Calculated properties

B at the Σ3 (110) twist grain boundary in bcc W, most stable site, one solute atom per 0.85 nm²; r2SCAN; shortest B–W interatomic distance involving the solute: 2.08 angstrom; atoms-in-molecules (AIM) charge of the B solute atom: -1.29 e; V_Vor(B solute): 9.8 Å³